Q: What does r²SCAN+U give for KFePtO4 (P2_1/m, #11)?
A: The max. atomic moment is 4.00 μ_B, the magnetisation μ0M is 0.00 T and the magnetic energy difference ΔE = E_other − EFM (lowest-energy other order) is -2 meV per magnetic atom.

Q: What does r²SCAN, with independent particles give for KLaAl4Si4 (P-3m1, #164)?
A: The extinction coefficient κ of the film at a wavelength of 365 nm is 2.45 and the film refractive index at 365 nm is 3.74.

Q: What does DFT-PBEsol give for HfNb4Mo (P4/mmm)?
A: The rigidity modulus is 49 GPa and the modulus of elasticity is 135 GPa.

Q: What does DFT-r2SCAN give for LuMgScHfO6 (P21)?
A: The V/N is 11.5 Å³ per atom.

Task: estimate the perturbation theory (r²SCAN) result for indium(II) sulfide (InS) (P6_3/mmc, #194) (temperature: 900, bands: hse06, carriers: holes, doping: 19).
Answer: electronic contribution to the dielectric constant as entered in AMSET 5.8

Q: What does DFT-r2SCAN give for ScPtBi (F-43m)?
A: The rigidity modulus is 48 GPa and the modulus of elasticity is 126 GPa.

Q: What does DFT-r2SCAN give for Sc6SeS5 (P-3m1, #164)?
A: The bulk modulus B0 is 102 GPa.

Task: estimate the DFT-r2SCAN result for BeSi2O5 (Pnma, #62).
Answer: E_form -2.87 eV atom⁻¹

Q: What does DFT-r2SCAN give for Ti5ON4 (I4/m, #87)?
A: The bulk modulus B0 is 276 GPa.

Task: estimate the AMSET without the carriers' screening of phonons (r²SCAN's bands fitted to HSE06's, with spin-orbit coupling) result for half-Heusler TaFeSb (temperature: 900, bands: hse06, carriers: holes, doping: 19).
Answer: AMSET thermopower at 900 K for 10¹⁹ cm⁻³ hole doping 602 uV/K, peak thermoelectric power factor (PF) for holes calculated with AMSET at 900 K 86.3 μW/(cm K²), peak thermoelectric power factor (PF) for holes along the most favorable axis calculated with AMSET at 900 K 86.3 μW/(cm K²), thermoelectric power factor (PF) anisotropy ratio, best/worst axis, with hole doping optimized for the best axis (AMSET, T = 900 K) 1.0 and ZT_max (p-type, T = 900 K, κph assumed) 2.69

Task: estimate the DFT-HSE06 result for Rb2BiNbO6 (Fm-3m, #225).
Answer: calculated bandgap 1.75 eV

Task: estimate the r²SCAN+rVV10 result for PbSnS2 (P21/c).
Answer: E_form -0.60 eV atom⁻¹

Task: estimate the DFT-r2SCAN result for Rb3AgAu3 (Cmcm, #63).
Answer: ratio of the two largest principal plasma energies (smaller/larger) 0.61, integrated solar absorptance A_sol of an optically flat surface 55 %, Q_LSP (−ε′/ε″) at 1064 nm 0.80, power reflection coefficient at 1064 nm 54 % and polarised reflectance contrast ΔR at 1064 nm 56 points

Task: estimate the r²SCAN+rVV10, from the Fermi surface result for Ca5AsS4 (I4/m, #87).
Answer: average Drude plasma frequency 1.34 eV

Task: estimate the DFT-HSE06 result for TiTaRu4AlSi (P4/mmm, #123).
Answer: V/N 13.7 Å³ per atom

Q: What does DFT-r2SCAN give for the (100) surface plane of BeAl2SiN4 (I-4, #82)?
A: The surface energy per unit area is 4.55 J m-2.

Q: What does DFT-r2SCAN give for CaN4 (Pnma, #62)?
A: The ρ is 2.52 g/cc, the energy relative to the most stable decomposition products is 92 meV per atom and the E_coh is 4.55 eV atom⁻¹.

Task: estimate the r²SCAN+rVV10 result for Li2Ag4PbBr8 (P-3m1, #164).
Answer: bulk modulus B0 34 GPa

Q: What does DFT-r2SCAN give for TlCuZrS3 (Cmcm, #63)?
A: The ρ is 5.81 g/cc, the energy relative to the most stable decomposition products is -29 meV per atom and the E_coh is 4.59 eV atom⁻¹.

Q: What does a fit to the RPA's screening (on r²SCAN's bands) give for TiV2O7 (Pa-3, #205)?
A: The inverse range of the dielectric screening is 1.18 Å⁻¹.

Task: estimate the DFT-r2SCAN result for the (21-31) surface plane of SrZn4Ge (P-6m2, #187).
Answer: surface energy per unit area 0.68 J m-2

Q: What does r²SCAN+rVV10 give for KGeSb (P6_3mc, #186)?
A: The V/N is 31.5 Å³ per atom.

Q: What does DFT-r2SCAN give for CaLaAgSe2S (Pnma, #62)?
A: The magnetization M is 0.00 μB/atom.

Q: What does DFT-r2SCAN give for Ni3PdO8 (R-3m, #166)?
A: The V/N is 10.7 Å³ per atom.